SCC-DFTB (tight binding) run on elemental silver(0001) surface in R3̄m, no. 166, t_film = 7.0 Å finished: γ_surf = 1.11 J/m^2 [measured: Ag (Fm-3m): mean surface energy 1.14 J/m² (crystal-vapor)]
r2SCAN run on Cu₃Al(001) surface in Pmmn, no. 59, t_film = 9.0 Å (remark: doubtful: it includes the strain energy of another functional's geometry) finished: γ_surf = 1.48 J/m^2
PBE run on NiAs-type chromium antimonide(101̄0) surface, t_film = 10.4 Å finished: γ_surf = 0.90 J/m^2
RPBE run on rutile HfO2 in P42/mnm, (001) surface, 8.0 Å film (remark: doubtful: it includes the strain energy of another functional's geometry) finished: γ_surf = 1.83 J/m^2
PBE run on TiMo(001) surface in P2₁/m, no. 11, t_film = 10.1 Å finished: γ_surf = 2.22 J/m^2
PBE run on rutile-type chromium dioxide(001) surface, t_film = 7.2 Å (remark: doubtful: it includes the strain energy of another functional's geometry) finished: γ_surf = 1.45 J/m^2
PBEsol run on orthorhombic platinum silicide(100) surface, t_film = 11.2 Å finished: γ_surf = 1.74 J/m^2
PBE+D3(BJ) run on FeB-type lanthanum monosilicide(010) surface in Pnma, no. 62, t_film = 7.9 Å (remark: doubtful: it includes the strain energy of another functional's geometry) finished: γ_surf = 1.19 J/m^2
PET-MAD-S 1.6 (machine-learned potential) run on rhenium ditelluride(110) surface in Pa3̄, no. 205, t_film = 4.6 Å finished: γ_surf = 0.83 J/m^2
PBEsol run on BaCu₂As₂(100) surface in I4/mmm, no. 139, t_film = 8.4 Å finished: γ_surf = 0.73 J/m^2
LDA run on NbAl₁₂(001) surface in Im3̄, no. 204, t_film = 3.8 Å (remark: doubtful: it includes the strain energy of another functional's geometry) finished: γ_surf = 1.41 J/m^2
r2SCAN run on Fe₂Ni(110) surface in Cmme, no. 67, t_film = 3.5 Å (remark: doubtful: it includes the strain energy of another functional's geometry) finished: γ_surf = 2.44 J/m^2
PBE run on IrTe2 in C2/m, (010) surface, 6.0 Å film (remark: doubtful: it includes the strain energy of another functional's geometry) finished: γ_surf = 0.97 J/m^2
PW91 run on H₄NF(101̄0) surface in P6₃mc, no. 186, t_film = 11.3 Å (remark: doubtful: it includes the strain energy of another functional's geometry) finished: γ_surf = 0.19 J/m^2
MACE-MPA-0+D3(BJ) (machine-learned potential) run on MgSiSb₂(010) surface in Pna2₁, no. 33, t_film = 13.5 Å finished: γ_surf = 0.59 J/m^2
AM05 run on ordered Ga₀.₇₅Al₀.₂₅N(112̄0) surface in P3m1, no. 156, t_film = 4.7 Å (remark: doubtful: it includes the strain energy of another functional's geometry) finished: γ_surf = 2.08 J/m^2